| Formula | Method | HSE06 band gap reduction due to spin-orbit coupling [eV] |
|---|---|---|
| rock-salt lanthanum arsenide | HSE06 with spin-orbit coupling | 0.00 |